crystal	space group	system	method	remark	result
Sr2Pd5P2	P4/mmm, tetragonal	neutral interstitial B atom, 36 atoms/cell	r2SCAN	-	density of states within about 0.4 eV of the Fermi level 0.305 states/eV per atom
Ag3Cu(11-20) surface	P-6m2, hexagonal	4.2 Å thick film	PBEsol	-	density of states within about 0.2 eV of the Fermi level 0.286 states/eV per atom
La2Ni4GaSi3	P-4m2	neutral Si vacancy (4-fold site), 30-atom cell, from the pure elements	LDA	doubtful: it includes the strain energy of another functional's geometry	formation energy 2.90 eV
Sc3Sn2Si3	P-62m	-	PBEsol	-	formation energy -0.51 eV/atom
MnPdNiAu	I-4m2, tetragonal	Ga atom occupying a Ni lattice site, 1 of 8 replaced	PBEsol	doubtful	lattice constant a 3.860 Å; lattice constant c 7.463 Å; mean distance from the doped site to its 12 nearest neighbours 2.728 Å; change in volume per atom 0.887 %
HfTi2O6	Cm, monoclinic	neutral vacant Ti site (site 2 of 2), 36 atoms/cell	PBEsol	doubtful: the moment doesn't fit the electron count, so bands are partly filled on this k-mesh	calculated widest gap near the Fermi level 2.231 eV; calculated gap between filled and empty levels 0.000 eV
Sn5As4P	I4/mmm	(110) surface, 11.3 Å film	BEEF-vdW	-	work function 4.69 eV
ScPdSi	Pnma, orthorhombic	-	HSE06	-	density of states within about 0.4 eV of the Fermi level 0.371 states/eV per atom